{"compound": "a-SiO2 with 4.1 surface OH sites per nm²", "system": "band of the Si-O stretch of OH bonded to Si (mixed with the motion of the slab's own bonds; one mode per cell) at the reacting site after the step O-H* + (O)2HfCl2* → (O)3HfCl* + HCl (earlier: HfCl4 binds at O-H and loses Cl as HCl, then the grafted group loses Cl as HCl to another O-H), 1.5 nm² surface cell", "method": "PBEsol", "remark": "such values missed their lab check in r2SCAN+rVV10; one small patch, and a learned potential made the glass; the product may have lower forms", "wave number (harmonic) [cm⁻¹]": 937}
{"compound": "Ti self-diffusion in bulk hcp Ti", "method": "r2SCAN", "remark": "this method missed its lab check", "sum of migration energy and any defect formation energy [eV]": 2.85}
{"compound": "Ru", "space_group": "P6_3/mmc, hexagonal", "system": "bound vacancy–chlorine pair, equilibrated vacancies, P_Cl2 = 1 bar, provided no compound phase forms", "method": "r2SCAN+rVV10 on rescaled r2SCAN geometries", "remark": "not checked against measurements", "log10 of the equilibrium concentration of dissolved Cl in atoms per host atom at 100 °C": -52.1, "log10 of the equilibrium concentration of dissolved Cl in atoms per host atom at 400 °C": -30.7, "log10 of the equilibrium concentration of dissolved Cl in atoms per host atom at 800 °C": -20.7}
{"compound": "a 3-atom Cu cluster on θ-TaN(0001), with a full layer of NH in the places of the next N", "system": "lowest form found, unreacted with the surface", "method": "RPBE", "remark": "the same calculation in r2SCAN+rVV10 missed its lab check; an idealized termination", "average adatom–adatom binding energy per atom of the cluster, isolated-adatom reference (positive = attractive) [eV]": 0.70, "E_detach (one atom to an isolated adatom) [eV]": 1.29, "formation energy per metal atom (reference: bulk metal) [eV]": 1.51, "Eb/n relative to isolated gas-phase atoms (positive = bound) [eV]": 1.52}
{"compound": "a Si dangling bond (backed by two N and one O) near the interface of Si4O5N2 on Si(001)", "system": "1.9 Å into the amorphous Si4O5N2 from interface 1, total charge 0, reaction: Si• + HF → Si-F + H", "method": "HSE06", "remark": "one path at one site in one model; the bonds that change differ from those named; the released atom ends up bonded, not free; may include a change elsewhere in the stack; not checked against measurements", "activation barrier in the forward direction [eV]": 1.10}
{"compound": "NiSi", "space_group": "Pnma", "system": "S migration by the interstitial mechanism, at rest S takes a site of Ni and pushes that atom out, in the slowest direction, along [100]", "method": "PBEsol + harmonic transition-state theory on rescaled r2SCAN geometries and vibrations", "remark": "not checked against measurements; the small cell strains the saddle, raising its energy; the barrier within one plane is at rougher settings; one saddle of the network is mostly a move of host atoms, with an assumed prefactor; an unconverged hop may be higher; a lower path may have been missed; most of the impurity would be trapped at vacancies, so a measured diffusivity would be lower", "log₁₀ D (D in m²/s) at 100 °C": -27.3, "log₁₀ D (D in m²/s) at 400 °C": -18.1, "log₁₀ D (D in m²/s) at 800 °C": -13.9, "activation energy for diffusion from the Arrhenius slope at 400 °C [eV]": 1.52, "log₁₀[D₀/(m² s⁻¹)] at 400 °C": -6.8}
{"compound": "elementary step SiH3OC(CF3)(CHC(CF3)(O))* → SiH2OC(CF3)(CHC(CF3)(O))* + H* over the Cu(111) slab", "method": "rev-vdW-DF2", "remark": "it probably has a faster way to split", "TS Si···H distance (bond cleavage) [angstrom]": 1.93, "magnitude of the TS imaginary frequency with the slab atoms held fixed [cm⁻¹]": 502, "Bader charge on the adsorbate in the transition state (net) [e]": -0.87, "ZPVE correction to the forward barrier height [eV]": -0.10}
{"compound": "ferroelectric LiNbO3", "space_group": "R3c, rhombohedral", "system": "Hf substitutional on Li", "method": "DD-RSH-CAM", "emission bandwidth at room temperature for hole capture by a center of charge +2 [eV]": 0.65}
{"compound": "Cl substituting for Mo at the coincidence interface of tetragonal MoSi2(110) with β-Si3N4(0001)", "system": "0.53 nm² of interface per solute atom, surface cell ratio 3:1, relative rotation 29.9°, residual Si3N4 strain 3.1% / 2.8%", "method": "r2SCAN", "remark": "not checked against measurements; an idealized interface, with no sites tried inside the Si3N4; the fracture surfaces are metastable", "fracture-surface segregation energy of a substitutional solute relative to bulk MoSi2, solute on the MoSi2 side (negative if bound) [eV]": -6.89}
{"compound": "amorphous InGaZnO4", "system": "H atom (neighbours Zn at 1.74 Å (which has 3 O), In at 1.97 Å (4 O); nearest O at 2.68 and 2.78 Å) at an O vacancy holding one H (charge -1; as H on metal; the missing O was bonded to 1 In and 2 Zn; nearest metals Zn at 1.9 Å, In at 2.2 Å, Zn at 2.4 Å, Ga at 3.0 Å and Zn at 3.5 Å)", "method": "r2SCAN", "remark": "such values missed their lab check, which had only other elements; a learned potential made the glass; metals trap two of the electrons, and in HSE06 such forms are almost never as stable as charge +1", "²H QCC (C_Q) [MHz]": 0.056, "quadrupolar asymmetry parameter ηQ": 0.09}
{"compound": "a-InGaZnO (In:Ga:Zn = 2:3:1)", "system": "Ga atom (with a share of the trapped electrons; neighbours O at 1.83, 1.88 and 1.94 Å; nearest metal Ga at 2.48 Å; 1.69 Å from the defect) at an O vacancy (charge 0; the missing O was bonded to 1 In and 2 Ga; nearest metals Ga at 1.4 Å, Ga at 1.7 Å, In at 2.3 Å, Ga at 3.5 Å and Zn at 3.6 Å)", "method": "HSE06 on r2SCAN geometries", "remark": "such values missed their lab check; a learned potential made the glass", "⁷¹Ga quadrupolar coupling constant C_Q [MHz]": -21.9, "quadrupolar asymmetry parameter ηQ": 0.49}
{"compound": "gaseous HfF4(thf)", "system": "name: tetrafluoro(tetrahydrofuran)hafnium", "method": "binary-encounter-Bethe (BEB) theory on Hartree-Fock orbitals with an ωB97M-V threshold", "remark": "not checked against measurements; Hartree-Fock's electronic state may differ from DFT's", "electron-impact ionization rate constant (Maxwellian EEDF, Te = 2 eV) [m³/s]": 8.1e-17, "electron-impact ionization rate constant (Maxwellian EEDF, Te = 3 eV) [m³/s]": 1e-15, "electron-impact ionization rate constant (Maxwellian EEDF, Te = 5 eV) [m³/s]": 1e-14, "electron-impact ionization rate constant (Maxwellian EEDF, Te = 10 eV) [m³/s]": 7.8e-14}
{"compound": "HfO2 in the tetragonal P42/nmc structure with Gd replacing 6.25% of the cations, charge-balanced by vacancies on 1.56% of the O sites", "system": "εxx = εyy = -2% referred to the polar phase's (111) plane, this phase's own lowest-energy orientation, one SQS realization, Hf30Gd2O63", "method": "r2SCAN", "remark": "the same calculation in r2SCAN+rVV10 missed its lab check; the tetragonal cell is distorted, and is tetragonal only on average; linear only in small fields", "εr^S (static, mean)": 26.6, "static εzz at fixed strain, z along the film normal and the fourfold axis at about 55° to z": 22.4, "minimum principal static dielectric constant (clamped, constant strain)": 18.0, "middle eigenvalue of the static dielectric tensor at fixed strain": 24.9, "ε_max^S (static, largest principal value)": 37.0}
{"compound": "a-InGaZnO (In:Ga:Zn = 1:1:2)", "system": "Ga atom (bonded to 4 O; 3.87 Å from the defect) at an O vacancy (charge +2; the missing O was bonded to 1 In, 1 Ga and 2 Zn; nearest metals Zn at 2.4 Å, In at 2.5 Å, Zn at 2.7 Å, Zn at 2.9 Å and Ga at 3.0 Å)", "method": "LAK on r2SCAN geometries", "remark": "such values missed their lab check; a learned potential made the glass; includes a lasting rearrangement of the glass; the sign means little, as η is near 1", "⁷¹Ga quadrupolar coupling constant C_Q [MHz]": 14.7}
{"compound": "SiH3 on Mo(110) with 2.9 preadsorbed (CH3)3CN per nm²", "system": "supercell area of 1.75 nm²", "method": "rev-vdW-DF2", "remark": "an adsorbed state may be short-lived", "closest Si(ads)–Mo(surf) contact [angstrom]": 2.50, "closest H(ads)–Mo(surf) contact [angstrom]": 1.83, "longest silicon-hydrogen bond length in the adsorbate [angstrom]": 1.77}
{"compound": "the gas-phase dissociation OAc → CO2 + CH3", "system": "parent molecule: the neutral radical of the acetato ligand", "method": "r2SCAN-D4//ωB97X-D3(BJ)", "remark": "not checked against measurements", "bond dissociation energy at 0 K [eV]": -0.47}